Computed values

formula & case & functional & remark & ground-state spin multiplicity \\
\hline
gaseous Rh(iPr-amd)(CO)⁻ & anion of: carbonyl(N,N'-diisopropylacetamidinato)rhodium & ωB97M-V//ωB97X-D3(BJ) & - & 2 \\
gaseous Rh(thd)(CO)2⁺ & cation of: dicarbonyl(2,2,6,6-tetramethyl-3,5-heptanedionato)rhodium & ωB97M-V//ωB97X-D3(BJ) & - & 2 \\
gaseous BrF2⁺ & cation of: bromine difluoride & ωB97M-V//ωB97X-D3(BJ) & - & 1 \\
gaseous RuCpCl(CO)2⁺ & cation of: dicarbonylchloro(cyclopentadienyl)ruthenium & ωB97M-V//ωB97X-D3(BJ) & - & 2 \\
gaseous Ir(OH) & name: hydroxoiridium & ωB97M-V//ωB97X-D3(BJ) & - & 3 \\
gaseous Ir(CO)2⁻ & anion of: dicarbonyliridium & ωB97M-V//ωB97X-D3(BJ) & - & 1 \\
gaseous HfF2(NH2)⁻ & anion of: amidodifluorohafnium & ωB97M-V//ωB97X-D3(BJ) & - & 1 \\
gaseous AsH(tBu)⁺ & rearranged, cation of: (tert-butyl)hydridoarsenic & ωB97M-V//ωB97X-D3(BJ) & - & 1 \\
gaseous [AgH]2 & - & ωB97M-V//PBE0-D3(BJ) & - & 1 \\
gaseous Ir(SiH3)(CO)4 & name: tetracarbonyl(silyl)iridium & ωB97M-V//ωB97X-D3(BJ) & - & 1 \\
gaseous CoHF⁺ & cation of: fluorohydridocobalt & ωB97M-V//ωB97X-D3(BJ) & spin-contaminated & 3 \\
gaseous CoCl2(AsH3) & name: (arsine)dichlorocobalt & ωB97M-V//ωB97X-D3(BJ) & - & 4 \\
gaseous Ir(PF3)3⁺ & cation of: tris(trifluorophosphine)iridium & ωB97M-V//ωB97X-D3(BJ) & - & 1 \\
gaseous Nb(NH2)3 & name: triamidoniobium & ωB97M-V//ωB97X-D3(BJ) & - & 3 \\
gaseous Nb(NH2)3⁺ & cation of: triamidoniobium & ωB97M-V//ωB97X-D3(BJ) & - & 2 \\
gaseous RuH2(PF3)3⁺ & rearranged, cation of: dihydridotris(trifluorophosphine)ruthenium & ωB97M-V//ωB97X-D3(BJ) & - & 2 \\